Computed values

Hf$_2$VSe$_4$Te$_2$ (space group C2/m) / r²SCAN+D3(BJ) / DOS near E$_F$ (about ±0.2 eV) 0.335 states/eV per atom / near-E$_F$ spin polarization 47.29 % / maximum site-projected spin moment 1.673 Bohr magnetons